Task: estimate the r²SCAN result for tetragonal YBi2O4Br in #123 (at T = 600 K).
Answer: median heat-carrier speed in the most thermally conductive direction 2.0 km/s and median relaxation time τ of the heat carriers in the direction of maximum thermal conductivity 6.4 ps